DFT results

r2SCAN meta-GGA predicts that Ba2SrTi3O9 (Pmm2, #25) (remark: doubtful) has a hole eff. mass (directional harmonic avg.) of 1.233 m_0.

r2SCAN meta-GGA gives Co3Cu3Cd2N2 (P-4m2, #115) (remark: doubtful) a mean atomic volume of 11.6 Å3/atom.